ScInN2 [R-3m], -1.2% biaxial strain in the (10-10) plane; PBEsol on HSE06 bands + spin-orbit coupling; direction-averaged μe at 300 K 117.3 cm² V⁻¹ s⁻¹; electron mobility (strain-plane average, 300 K) 123.2 cm² V⁻¹ s⁻¹; electron mobility μ⊥ (perpendicular to the strained plane, T = 300 K) 105.5 cm² V⁻¹ s⁻¹; μp at 300 K (isotropic average) 155.2 cm² V⁻¹ s⁻¹; ⟨μh⟩ in the strained plane (300 K) 178.1 cm² V⁻¹ s⁻¹; μh (300 K, perpendicular to the strained plane) 109.3 cm² V⁻¹ s⁻¹
antifluorite Li2S [Fm-3m]; PBEsol on HSE06 bands + spin-orbit coupling; direction-averaged μe at 300 K 128.9 cm² V⁻¹ s⁻¹; electron mobility (strain-plane average, 300 K) 128.9 cm² V⁻¹ s⁻¹; electron mobility μ⊥ (perpendicular to the strained plane, T = 300 K) 128.9 cm² V⁻¹ s⁻¹